Relaxed structures from a DFT study of interstitial H in amorphous In-Sn oxide (In:Sn = 1:1)

They can include metastable forms and reference structures, such as a clean host or a free molecule. Learned potentials proposed many of the starting structures, and made any amorphous part.

A periodic cell (HIn28O98Sn28, charge -1), relaxed in HSE06:
155
Lattice="12.6152 0 0 0 12.6152 0 0 0 12.6152" pbc="T T T"
O 2.353 10.02 0.286
O 7.354 12.485 0.341
O 6.716 6.211 0.37
O 11.129 1.949 0.518
Sn 0.492 2.634 0.544
In 8.055 7.868 0.532
In 1.104 11.74 0.451
In 8.568 1.609 0.584
Sn 10.686 10.246 0.553
O 3.591 5.822 0.781
O 2.29 3.513 0.911
O 4.686 11.045 1.006
In 4.34 3.135 1.129
O 12.424 9.294 1.094
O 11.67 11.863 1.097
In 5.457 0.267 1.197
O 4.205 8.433 1.191
In 7.243 4.389 1.323
O 0.997 7.138 1.303
O 12.521 4.452 1.383
Sn 1.742 5.35 1.54
In 10.617 5.515 1.484
O 6.744 2.265 1.743
Sn 5.2 6.757 1.677
O 0.729 1.327 2.012
O 9.245 10.133 2.036
O 9.356 7.185 2.067
O 9.164 4.172 2.168
Sn 3.425 10.072 2.217
O 9.378 0.78 2.335
O 6.745 7.937 2.281
O 2.192 11.676 2.312
Sn 11.409 0.803 2.382
O 5.463 4.713 2.384
O 4.172 1.5 2.562
Sn 0.18 8.265 2.831
O 11.796 6.486 2.993
In 8.3 11.716 3.093
O 2.05 8.864 3.174
O 6.399 12.431 3.296
In 2.322 0.761 3.421
O 2.204 5.43 3.467
Sn 9.489 8.582 3.482
O 4.626 6.957 3.604
O 11.251 2.399 3.729
O 11.389 9.477 3.663
In 5.907 1.908 3.752
In 9.251 3.069 3.917
O 4.65 10.102 3.851
O 12.195 12.51 3.959
In 6.114 8.412 4.153
O 1.633 2.485 4.381
In 2.786 7.309 4.433
O 7.15 3.48 4.468
In 5.511 5.058 4.534
O 8.005 9.303 4.585
O 4.27 3.334 4.713
O 9.595 11.401 4.696
Sn 11.61 5.993 4.918
O 10.034 7.354 4.916
O 10.047 4.676 4.958
O 6.914 6.431 4.988
O 0.54 7.504 4.96
Sn 2.437 4.198 5.088
Sn 11.549 11.06 5.126
O 8.677 1.404 5.179
In 5.202 11.621 5.242
O 3.23 0.036 5.26
Sn 12.454 2.477 5.296
O 0.353 4.489 5.387
O 3.629 5.759 5.731
O 0.908 10.829 5.653
O 5.729 1.148 5.755
In 8.662 6.056 5.927
O 2.821 8.599 6.001
O 5.786 8.894 6.108
O 7.086 11.385 6.152
In 7.426 2.579 6.41
Sn 8.884 12.359 6.368
O 0.759 1.032 6.463
Sn 0.924 8.945 6.476
O 11.511 9.423 6.498
O 10.93 12.394 6.649
In 4.125 2.096 6.685
O 11.037 6.167 6.839
Sn 7.541 9.504 6.864
Sn 2.159 11.998 6.868
O 11.365 2.721 7.019
O 2.735 3.648 7.073
O 5.691 3.525 7.217
O 8.284 4.443 7.298
O 8.698 7.867 7.302
O 4.323 11.012 7.311
In 4.247 8.843 7.509
O 9.072 10.678 7.584
O 8.319 1.17 7.761
In 3.89 5.361 7.787
Sn 10.7 7.987 7.753
Sn 11.976 0.943 7.919
O 1.957 10.111 7.89
O 0.22 7.864 8.029
O 3.238 0.712 8.056
O 5.952 6.47 8.118
In 11.086 4.589 8.171
O 3.079 7.155 8.389
Sn 6.7 4.641 8.568
O 6.345 9.206 8.582
O 0.758 12.177 8.631
O 0.448 5.152 8.78
O 10.381 6.463 9.199
In 4.731 11.883 9.181
O 0.293 2.136 9.312
O 10.843 0.324 9.448
O 10.717 9.133 9.444
O 4.828 4.546 9.534
Sn 1.307 7.004 9.478
In 9.92 11.045 9.527
O 5.794 1.056 9.577
Sn 7.829 1.196 9.662
Sn 6.78 7.596 9.679
Sn 1.311 10.521 9.748
O 7.42 3.166 9.801
O 10.295 3.556 9.806
O 7.926 11.804 9.801
In 1.953 0.88 10.023
Sn 1.289 3.857 9.991
O 7.601 5.7 10.026
O 2.862 2.699 10.235
O 1.982 8.757 10.271
O 2.881 11.655 10.284
O 2.293 5.533 10.551
In 4.958 2.641 10.69
Sn 10.41 7.553 10.842
O 8.355 8.12 10.752
O 5.571 10.905 10.806
In 11.174 1.863 10.92
Sn 8.905 4.473 10.867
O 5.17 7.635 10.907
O 12.498 7.379 11.03
O 9.11 1.342 11.178
In 4.273 5.779 11.326
O 0.007 3.522 11.445
O 0.161 10.533 11.358
Sn 7.486 11.052 11.6
O 9.56 10.971 11.67
O 0.959 0.91 11.921
O 9.937 5.81 12.008
H 2.534 7.41 12.048
O 5.235 4.101 12.128
In 4.794 9.505 12.134
Sn 1.176 8.483 12.284
O 4.547 1.486 12.393
O 8.241 3.504 12.389
O 10.161 8.445 12.573
O 6.922 9.5 12.604

A periodic cell (HIn28O98Sn28, charge -1), relaxed in r2SCAN:
155
Lattice="12.6152 0 0 0 12.6152 0 0 0 12.6152" pbc="T T T"
O 2.304 9.916 0.145
O 7.195 12.471 0.076
O 6.432 6.203 0.286
In 8.502 1.493 0.537
In 7.757 7.848 0.549
Sn 10.647 10.286 0.492
In 1.052 11.731 0.519
O 11.05 2.044 0.591
Sn 0.427 2.644 0.561
O 3.473 5.941 0.711
O 2.214 3.563 0.839
O 11.499 12.03 0.796
O 4.548 11.081 0.987
O 0.934 7.283 1.058
In 5.429 0.26 1.169
In 4.193 3.042 1.152
In 7.06 4.335 1.192
O 4.23 8.475 1.284
O 12.562 9.739 1.292
O 12.464 4.471 1.382
Sn 1.637 5.44 1.417
In 10.556 5.509 1.418
O 6.69 2.199 1.73
O 9.496 7.394 1.655
Sn 5.079 6.735 1.751
O 0.708 1.217 1.916
O 9.196 10.127 1.858
O 8.976 4.379 2.208
O 9.261 0.656 2.301
Sn 11.306 0.771 2.318
Sn 3.44 10.044 2.308
O 2.149 11.59 2.346
O 5.332 4.689 2.397
O 6.787 7.698 2.414
O 4.108 1.452 2.562
Sn 0.151 8.352 2.766
O 11.843 6.522 2.868
O 2.04 8.798 3.142
In 8.197 11.544 3.153
Sn 9.421 8.569 3.282
O 6.329 12.423 3.313
In 2.233 0.725 3.41
O 2.153 5.417 3.35
O 11.293 9.457 3.645
O 11.173 2.356 3.662
O 4.599 7.001 3.683
In 5.866 1.923 3.757
In 9.169 3.104 3.835
O 12.22 12.414 3.802
O 4.673 10.08 3.933
O 1.51 2.508 4.234
O 7.936 9.541 4.176
In 6.135 8.398 4.288
In 2.69 7.217 4.401
O 7.087 3.536 4.476
In 5.471 5.06 4.558
O 9.883 7.204 4.596
O 4.235 3.281 4.686
O 9.607 11.485 4.678
Sn 11.574 5.994 4.808
O 0.475 7.503 4.918
Sn 2.384 4.149 5.014
O 10.073 4.594 4.972
O 6.834 6.463 5.12
Sn 11.533 11.068 5.083
O 3.241 0.173 5.218
O 8.641 1.5 5.159
In 5.272 11.681 5.229
Sn 12.367 2.503 5.253
O 0.317 4.507 5.334
O 0.913 10.861 5.648
O 3.557 5.7 5.671
O 5.784 1.192 5.8
O 2.744 8.656 5.829
In 8.664 6.056 5.901
O 7.158 11.436 6.224
O 5.936 9.01 6.286
Sn 8.936 12.475 6.344
O 0.788 1.093 6.415
In 7.419 2.678 6.446
Sn 0.864 8.936 6.432
O 11.492 9.441 6.445
O 10.992 12.524 6.521
In 4.127 2.105 6.663
O 11.007 6.21 6.734
Sn 2.162 12.074 6.806
O 11.341 2.717 7.005
O 2.68 3.585 7.022
O 8.833 7.965 7
Sn 7.67 9.619 7.104
O 4.233 11.183 7.128
O 5.663 3.67 7.244
O 8.314 4.506 7.355
In 3.99 9.028 7.353
O 9.266 10.794 7.551
In 3.899 5.242 7.745
Sn 10.709 7.981 7.749
O 8.377 1.261 7.758
Sn 12.015 0.941 7.903
O 2.013 9.998 7.873
O 0.195 7.897 8.037
O 3.223 0.761 8.094
In 11.033 4.579 8.1
O 5.796 6.463 8.096
O 2.897 6.964 8.227
O 0.807 12.107 8.543
Sn 6.743 4.782 8.675
O 0.426 5.075 8.743
O 7.293 9.189 9.038
O 10.353 6.406 9.128
In 4.668 11.95 9.088
Sn 5.605 8.176 9.226
O 0.33 2.098 9.299
O 10.902 0.25 9.433
Sn 1.321 6.888 9.415
O 10.681 9.043 9.466
In 9.935 10.992 9.546
O 5.796 1.042 9.552
O 4.866 4.531 9.625
Sn 7.849 1.19 9.655
O 10.316 3.438 9.734
Sn 1.38 10.437 9.704
O 7.899 11.806 9.713
O 7.398 3.152 9.82
In 1.948 0.854 10.045
Sn 1.289 3.844 10.017
O 7.705 5.721 10.155
O 2.867 2.682 10.261
O 2.886 11.616 10.287
O 1.969 8.631 10.412
O 2.307 5.501 10.643
O 5.441 10.685 10.558
In 4.964 2.596 10.704
H 8.117 7.129 10.71
Sn 8.96 4.356 10.845
In 11.232 1.774 10.927
O 12.6 7.11 10.931
Sn 10.555 7.376 10.853
O 4.881 7.687 11.011
O 9.165 1.28 11.166
O 8.6 7.849 11.212
O 0.108 10.514 11.23
O 12.579 3.495 11.439
In 4.364 5.692 11.389
Sn 7.329 10.917 11.419
O 9.396 10.722 11.597
O 0.829 0.866 11.866
O 10.139 5.631 11.946
In 4.443 9.574 12.099
O 5.268 3.978 12.249
Sn 0.718 8.668 12.173
O 4.396 1.41 12.36
O 8.282 3.446 12.422
O 11.143 8.516 12.369
O 6.68 9.48 12.55

A periodic cell (HIn28O98Sn28, charge -1), relaxed in HSE06:
155
Lattice="12.6152 0 0 0 12.6152 0 0 0 12.6152" pbc="T T T"
O 2.311 9.909 0.131
O 7.192 12.471 0.097
O 6.452 6.189 0.305
In 8.483 1.499 0.541
Sn 10.666 10.303 0.478
In 1.083 11.709 0.516
O 11.082 2.017 0.569
Sn 0.448 2.622 0.566
In 7.756 7.838 0.551
O 3.468 5.948 0.713
O 11.552 12.016 0.805
O 2.219 3.562 0.864
O 4.562 11.071 1
In 4.201 3.047 1.149
O 0.936 7.278 1.052
In 5.423 0.254 1.171
In 7.078 4.34 1.213
O 4.229 8.477 1.28
O 12.567 9.714 1.285
O 12.472 4.475 1.355
Sn 1.636 5.438 1.416
In 10.563 5.509 1.415
O 6.699 2.212 1.726
Sn 5.074 6.732 1.74
O 9.484 7.386 1.663
O 9.25 10.136 1.858
O 0.697 1.253 1.97
O 9.004 4.359 2.211
O 9.284 0.635 2.267
Sn 11.317 0.764 2.318
Sn 3.45 10.041 2.312
O 2.176 11.6 2.336
O 5.339 4.694 2.386
O 6.758 7.702 2.39
O 4.124 1.458 2.561
Sn 0.164 8.348 2.761
O 11.837 6.532 2.874
O 2.047 8.796 3.141
In 8.221 11.536 3.144
O 2.147 5.425 3.345
Sn 9.458 8.574 3.273
O 6.359 12.426 3.303
In 2.253 0.733 3.405
In 5.882 1.921 3.743
O 11.168 2.325 3.703
O 4.598 7.003 3.671
O 11.315 9.442 3.655
O 12.187 12.371 3.788
In 9.189 3.124 3.868
O 4.674 10.087 3.935
O 7.946 9.533 4.103
O 1.527 2.496 4.275
In 6.153 8.395 4.265
In 2.696 7.219 4.399
O 7.089 3.525 4.468
In 5.474 5.064 4.534
O 9.886 7.216 4.602
O 4.244 3.299 4.672
O 9.595 11.473 4.7
Sn 11.574 6.014 4.816
O 0.478 7.51 4.92
Sn 2.393 4.154 4.997
O 10.074 4.624 4.98
O 6.844 6.453 5.085
Sn 11.521 11.065 5.096
O 3.219 0.149 5.216
O 8.647 1.509 5.181
In 5.284 11.69 5.218
Sn 12.379 2.519 5.268
O 0.319 4.514 5.307
O 3.557 5.697 5.657
O 0.896 10.861 5.67
O 5.763 1.187 5.767
In 8.658 6.075 5.902
O 2.729 8.623 5.855
O 7.161 11.419 6.214
O 5.96 8.999 6.258
O 0.757 1.08 6.418
In 7.403 2.675 6.439
Sn 0.86 8.938 6.437
O 11.492 9.437 6.45
Sn 8.921 12.47 6.35
O 10.972 12.511 6.548
In 4.12 2.096 6.643
O 11.02 6.218 6.743
Sn 2.142 12.084 6.809
O 11.366 2.732 7.02
O 2.689 3.58 6.986
O 8.841 7.982 7.003
Sn 7.657 9.616 7.129
O 4.266 11.206 7.133
O 5.653 3.618 7.269
O 8.264 4.516 7.326
In 4.018 9.087 7.308
O 9.232 10.804 7.578
In 3.89 5.222 7.727
O 8.331 1.246 7.759
Sn 10.711 7.989 7.755
Sn 12.005 0.938 7.91
O 2.021 10.025 7.86
O 0.202 7.909 8.045
O 3.214 0.757 8.07
In 11.053 4.596 8.112
O 5.776 6.426 8.077
O 2.888 6.902 8.269
O 0.8 12.108 8.552
Sn 6.726 4.761 8.673
O 0.427 5.06 8.767
O 7.216 9.162 9.022
O 10.374 6.423 9.13
In 4.664 11.958 9.097
Sn 5.542 8.128 9.186
O 0.314 2.087 9.316
O 10.895 0.267 9.448
Sn 1.311 6.878 9.426
O 10.654 9.053 9.461
O 5.78 1.046 9.579
O 4.851 4.528 9.622
In 9.927 11.008 9.555
Sn 7.822 1.195 9.655
O 10.303 3.48 9.745
Sn 1.401 10.429 9.697
O 7.894 11.817 9.74
O 7.399 3.156 9.817
Sn 1.283 3.832 10.034
In 1.924 0.846 10.052
O 7.707 5.72 10.122
O 2.853 2.667 10.235
O 2.883 11.627 10.262
O 1.957 8.625 10.402
O 5.436 10.727 10.595
In 4.938 2.604 10.708
O 2.27 5.484 10.68
H 8.118 7.139 10.7
In 11.181 1.82 10.918
Sn 8.938 4.376 10.851
O 12.594 7.128 10.93
Sn 10.553 7.387 10.852
O 4.876 7.672 10.993
O 9.13 1.306 11.163
O 8.605 7.835 11.218
O 0.133 10.505 11.214
O 12.587 3.457 11.446
In 4.324 5.69 11.379
Sn 7.326 10.934 11.437
O 9.399 10.744 11.603
O 0.939 0.861 11.93
O 10.135 5.64 11.944
In 4.475 9.569 12.109
O 5.235 3.994 12.237
Sn 0.722 8.671 12.17
O 11.14 8.54 12.349
O 4.424 1.426 12.376
O 8.283 3.461 12.428
O 6.702 9.474 12.536

A periodic cell (In28O98Sn28), relaxed in r2SCAN:
154
Lattice="12.6152 0 0 0 12.6152 0 0 0 12.6152" pbc="T T T"
O 6.573 6.209 0.238
O 2.296 9.923 0.204
O 7.377 12.47 0.31
In 8.6 1.597 0.538
Sn 0.505 2.663 0.535
In 7.896 7.848 0.484
In 1.086 11.735 0.506
O 11.13 2.044 0.551
O 3.538 5.944 0.627
Sn 10.652 10.279 0.596
O 2.296 3.56 0.852
O 4.573 11.079 0.903
O 11.553 12.006 0.906
In 4.3 3.061 1.107
O 0.967 7.264 1.072
In 5.473 0.236 1.166
In 7.162 4.362 1.19
O 4.266 8.452 1.154
O 12.527 4.505 1.325
O 12.536 9.662 1.307
Sn 1.724 5.441 1.405
In 10.617 5.554 1.412
O 6.746 2.246 1.7
Sn 5.151 6.736 1.655
O 9.534 7.446 1.749
O 0.781 1.262 1.926
O 9.197 10.179 2.007
O 9.083 4.341 2.161
Sn 3.431 10.03 2.176
Sn 11.42 0.824 2.347
O 5.401 4.698 2.329
O 6.827 7.755 2.325
O 2.165 11.598 2.34
O 9.367 0.858 2.354
O 4.163 1.444 2.53
Sn 0.199 8.318 2.809
O 11.861 6.514 2.898
O 2.09 8.801 3.136
In 8.308 11.781 3.128
O 6.373 12.42 3.281
In 2.319 0.708 3.417
O 2.2 5.439 3.351
Sn 9.463 8.602 3.412
O 4.632 6.95 3.585
In 5.901 1.91 3.725
O 11.288 2.412 3.671
O 11.365 9.466 3.682
In 9.251 3.056 3.808
O 4.693 10.072 3.797
O 12.258 12.478 3.896
In 6.117 8.381 4.159
O 1.625 2.47 4.291
O 7.17 3.488 4.423
In 2.779 7.259 4.405
In 5.535 5.036 4.5
O 7.998 9.325 4.547
O 4.285 3.297 4.642
O 9.995 7.264 4.746
O 9.64 11.392 4.672
Sn 11.635 5.963 4.83
O 10.096 4.608 4.929
O 0.551 7.487 4.927
Sn 2.445 4.173 5.001
O 6.894 6.434 5.035
O 8.695 1.381 5.111
Sn 11.604 11.042 5.109
O 3.301 0.067 5.245
In 5.257 11.599 5.195
Sn 12.472 2.45 5.273
O 0.381 4.477 5.342
O 3.632 5.722 5.676
O 0.982 10.804 5.694
O 5.797 1.161 5.756
In 8.69 6.013 5.878
O 2.865 8.588 5.938
O 5.813 8.923 6.124
O 7.131 11.397 6.155
O 0.849 1.013 6.43
In 7.466 2.578 6.368
Sn 8.946 12.366 6.35
Sn 0.972 8.894 6.476
O 11.561 9.392 6.474
In 4.151 2.08 6.638
O 11.005 12.397 6.597
O 11.079 6.16 6.763
Sn 7.607 9.502 6.845
Sn 2.262 11.964 6.867
O 11.412 2.672 7.005
O 2.746 3.606 7.017
O 5.701 3.621 7.13
O 8.748 7.835 7.237
O 4.329 11.016 7.235
O 8.359 4.418 7.279
In 4.251 8.808 7.489
O 9.163 10.667 7.547
O 8.418 1.196 7.726
In 3.95 5.291 7.729
Sn 10.742 7.946 7.716
Sn 12.079 0.884 7.902
O 2.119 9.921 7.947
O 3.321 0.704 8.081
In 11.148 4.551 8.106
O 5.994 6.499 8.121
O 0.267 7.843 8.051
O 3.134 7.104 8.348
Sn 6.76 4.661 8.531
O 6.519 9.243 8.619
O 0.883 12.063 8.575
O 0.543 5.097 8.712
O 10.365 6.379 9.146
In 4.816 11.911 9.1
O 0.388 2.073 9.288
O 10.937 0.245 9.431
O 10.703 9.056 9.412
O 5.889 1.07 9.513
O 4.901 4.505 9.522
Sn 1.398 6.927 9.454
In 9.966 10.994 9.522
Sn 7.931 1.189 9.632
Sn 6.849 7.609 9.701
O 7.508 3.173 9.762
O 10.39 3.484 9.757
Sn 1.481 10.405 9.756
O 7.971 11.79 9.766
In 2.024 0.819 10.037
Sn 1.369 3.823 9.968
O 7.644 5.713 10.03
O 2.929 2.655 10.244
O 2.988 11.592 10.298
O 2.077 8.6 10.504
O 2.382 5.506 10.584
In 5.022 2.597 10.671
O 5.576 10.902 10.732
Sn 8.997 4.436 10.79
Sn 10.47 7.478 10.799
O 5.164 7.674 10.83
In 11.291 1.782 10.916
O 12.577 7.185 10.907
O 8.439 8.076 10.938
O 9.211 1.289 11.164
O 0.154 10.479 11.234
In 4.426 5.741 11.281
O 0.052 3.512 11.406
Sn 7.454 11.022 11.562
O 9.504 10.8 11.652
O 0.886 0.86 11.858
O 9.979 5.805 11.965
In 4.628 9.544 12.018
O 5.307 4.029 12.158
Sn 0.721 8.654 12.203
O 4.519 1.422 12.342
O 8.319 3.503 12.348
O 11.038 8.521 12.375
O 6.803 9.51 12.602
